Simulation summary

4H-SiC (space group P63mc), substitutional Nb on the C site, 4H crystal with 1E20 cm-3 defects of charge +1, Nb sitting off the k-type C lattice site, carrier-phonon scattering omitted, orientation-averaged by HSE06 (partly with r2SCAN force constants) + T-matrix and Boltzmann transport (remark: the same calculation in r2SCAN missed its lab check on dopants that give free carriers; the defect's scattering is probably a little low; from a small supercell, whose images affect the defect strongly) -> lattice thermal conductivity suppression (1 − κ_L/κ_L,0) at 300 K 70 %, additional thermal resistivity at 300 K 5.0 m K/kW